r2SCAN+rVV10 run on tetragonal InRh3S6 [I41/amd], (001) face finished: valence band maximum below the vacuum level = 5.81 eV
r2SCAN+U run on LiNiSbO4 [Pmc21], (010) surface finished: valence band maximum below the vacuum level = 6.70 eV
r²SCAN run on orthorhombic Be3Ca2FN3 [Cmce], (100) face finished: valence band maximum below the vacuum level = 5.48 eV
r²SCAN run on AgNbO3 [C2/m], (110) surface finished: valence band maximum below the vacuum level = 7.06 eV
r²SCAN run on tetragonal lead hafnium oxide [I4/m], (110) face finished: valence band maximum below the vacuum level = 5.32 eV
r2SCAN+rVV10 run on Cs3AsTe3 [P21/c], (110) surface finished: valence band maximum below the vacuum level = 3.90 eV
r²SCAN run on Cs2Zn3Te4 [Ibam], (123) surface finished: valence band maximum below the vacuum level = 4.73 eV
r²SCAN run on vaterite-type yttrium orthoborate [C2/c], (010) face finished: valence band maximum below the vacuum level = 6.37 eV
r2SCAN+rVV10 run on orthorhombic BBe2CuS4 [Pmn21], (010) face finished: valence band maximum below the vacuum level = 5.92 eV
r²SCAN run on monoclinic Ni2O8Te3 [C2/c], (110) face finished: valence band maximum below the vacuum level = 5.80 eV
r²SCAN run on triclinic KO8Re2Tl [P-1], (110) face finished: valence band maximum below the vacuum level = 6.54 eV
r²SCAN run on tetragonal BCuS2 [P-4m2], (112) face finished: valence band maximum below the vacuum level = 5.26 eV
r2SCAN+U+rVV10 run on Cu(CO)(HF)(BF4) [P21/m], (100) surface finished: valence band maximum below the vacuum level = 6.75 eV
r²SCAN run on orthorhombic scandium tungstate, (100) face finished: valence band maximum below the vacuum level = 8.49 eV
r2SCAN+rVV10 run on cubic LaSe2Tl [Fd-3m], (100) face finished: valence band maximum below the vacuum level = 4.50 eV
r²SCAN run on tetragonal GeO8TiZr2 [I-42m], (100) face finished: valence band maximum below the vacuum level = 7.66 eV